Computed values

According to PBEsol, KNO2 (Cm) has a calculated Eg (direct) of 2.562 eV.